Calculated properties

a-SiO₂ with an OH site density of 4.1 sites/nm², reaction O-[C3H9Si]* + Mo(NMe2)4 → O-Mo(NMe2)3* + [C3H9Si]NMe2 (Mo(NMe2)4 = tetrakis(dimethylamido)molybdenum) at a full inhibitor layer of (dimethylamino)trimethylsilane (bound by SiMe3(NMe2) + H* → SiC3H9* + C2H7N; 2.8 per nm²), 1.45 nm² supercell, gas pressure 10 Pa; transition-state theory on optB88-vdW//r²SCAN+rVV10 (remark: not checked against measurements; its electronic state is in doubt; one patch of a glass that a learned potential made; the slab has a lower form; with estimated vibrations); log₁₀ of the net reaction rate per surface site (s⁻¹) at 150 °C, side reactions ignored -30.2; log₁₀ of the net reaction rate per surface site (s⁻¹) at 250 °C, side reactions ignored -25.4; log₁₀ of the net reaction rate per surface site (s⁻¹) at 350 °C, side reactions ignored -22.0
bare (111) surface of Cu₂O, ordered monolayer of the amine C8H19N (R-NH2 → RNH2*, R = octyl); BEEF-vdW on rev-vdW-DF2 geometries (remark: this kind of calculation missed its lab check; a non-stoichiometric surface may be more stable; at one density or more, not every molecule is bonded to the surface; at one density or more, includes a rearrangement of the surface); more stable of the coverages 3.23 and 4.84 by energy per molecule 3.23 molecules/nm²
Si(100)-(2×1), with one H on each dimer atom, etch step (*Si)Si(OH)3 + H2O(g) → *SiH + Si(OH)4(g) (H2O breaking the last Si-Si back bond; once the site has reacted with 2 H2O), 1.18 nm² cell; r²SCAN+rVV10 (remark: not checked against measurements); adsorption energy of the unreacted molecule (negative = exothermic) -0.47 eV; E_rxn, isolated reactants to isolated products -1.10 eV; ΔE_rxn (separated reactants → adsorbed products, before desorption) -1.49 eV; reaction energy of the product desorption step 0.39 eV
non-crystalline In–Ga–Zn oxide with [In]:[Ga]:[Zn] = 1:1:2, O atom (neighbours Zn at 1.95 Å (which has 4 O), In at 2.16 Å (5 O), In at 2.17 Å (5 O); 3.26 Å from the defect) at an O vacancy holding one H (charge 0; as H on metal; the missing O was bonded to 1 In, 1 Ga and 2 Zn; nearest metals In at 2.0 Å, In at 2.0 Å, Zn at 2.1 Å, Ga at 2.6 Å and Zn at 3.3 Å); LAK on r²SCAN geometries (remark: not checked against measurements; a learned potential made the glass; it may ionize in a larger cell; this form is never the stable one in HSE06); ¹⁷O isotropic hyperfine coupling constant -80.0 MHz; ¹⁷O HFC tensor principal value of least magnitude -72.0 MHz; ¹⁷O HFC tensor principal value of intermediate magnitude -72.0 MHz; ¹⁷O hyperfine coupling Azz (largest-magnitude principal value) -96.0 MHz
the reaction Ru(CH3)Cp(CO)2(g) + CH3OH(g) → Ru(s) + CpH(g) + HCHO(g) + 2 CO(g) + CH4(g); ωB97M-V with measured sublimation enthalpies (remark: this method missed its lab check); enthalpy of reaction at 298 K 0.92 eV
NH₂/NH-terminated β-Si₃N₄(0001) (6.0 NH₂ nm⁻², 6.0 NH nm⁻²), reaction N-H* + N-SiH2(NEt2)* → (N)2SiH2* + HNEt2 (later ligand exchange; following N-H* + SiH2(NEt2)2 → N-SiH2(NEt2)* + HNEt2; the grafted Si is bonded to one NH of the surface), surface supercell of 1.50 nm²; rev-vdW-DF2//r²SCAN+rVV10 (remark: r2SCAN+rVV10 missed its lab check on barriers); forward reaction barrier, Ea,fwd 1.86 eV; Ea,rev (from adsorbed products) 1.55 eV
InGaZnO₄ (P2/m), Co replacing Ga, Ga and Zn ordered in rows, charge 0, spin 2, about Cs symmetry, nucleus: O with 1 Co at 1.98 Å and 3 In at 2.20 to 2.22 Å, 1.98 Å from the atom with the most spin; r²SCAN on HSE06 geometries (remark: in a test radical the isotropic part was over 25% off the all-electron value); isotropic hyperfine parameter a for ¹⁷O -17.2 MHz; ¹⁷O dipolar hyperfine coupling T (A∥ = a_iso + 2T) -3.55 MHz
reaction Ni(acac)* + O* → Ni* + CH3C(O)2CHC(CH3)O* on Ni(111), acac: acetylacetonate; optB88-vdW//rev-vdW-DF2 (remark: this method puts whole depositions too far uphill); reaction energy at infinite separation of the adsorbed species 1.52 eV